Within r2SCAN meta-GGA, Am2PbS8Si2 (space group No. 9) is found to have a sizes of spin moments (with spin-orbit coupling, Am) of 5.67 μB and a net spin moment (with spin-orbit coupling) of 11.68 μB per formula unit.